First-principles data

Formula & Space group & System & Functional & Remark & Result \\
\hline
wurtzite GaN & - & Zn-on-Ga substitution, 0 charge state, S = 1/2, symmetry close to Cs & HSE06 & - & total net spin on gallium atoms -0.03 electrons; total net spin on nitrogen atoms 1.00 electrons; total net spin on zinc atoms 0.04 electrons \\
monoclinic InGaZnO4 (indium gallium zinc oxide) & P2/m, monoclinic & N-on-O substitution complexed with a Si-on-Ga substitution, Ga/Zn order: rows, net charge: +1, spin: 1/2, site: O, neighbors: 2 Ga + 2 Zn (avg. 2.03 Å), symmetry: ~C1 & HSE06 & - & total net spin on gallium atoms -0.01 electrons; total net spin on indium atoms 0.00 electrons; total net spin on nitrogen atoms 0.83 electrons; total net spin on oxygen atoms 0.17 electrons; total net spin on silicon atoms 0.00 electrons; total net spin on zinc atoms 0.01 electrons \\
beta-Ga2O3 & - & N in an interstitial position, defect charge 0, electron spin 1/2, point symmetry ~C1 & PBEsol on HSE06 geometries & - & total net spin on gallium atoms 0.04 electrons; total net spin on nitrogen atoms 0.61 electrons; total net spin on oxygen atoms 0.35 electrons \\
zincblende GaP & F-43m, cubic & vacant P site, spin-1/2 defect with charge +2 in a roughly C_3v configuration & DD-PBE0 on HSE06 geometries & this charge is never the stable one & total net spin on gallium atoms 0.76 electrons; total net spin on phosphorus atoms 0.24 electrons \\